{"compound": "cubic GaP", "system": "Os_Ga, charge 0, spin 1/2, about C3v symmetry, nucleus: P with 1 Os at 2.30 Å and 3 Ga at 2.37 Å, 2.3 Å from the atom with the most spin", "method": "HSE06", "remark": "the isotropic part lacks core polarization", "³¹P principal hyperfine coupling constant (smallest in magnitude) [MHz]": 72.9, "³¹P A-tensor principal component of second-largest magnitude [MHz]": 72.9, "³¹P principal hyperfine coupling constant (largest in magnitude) [MHz]": 161}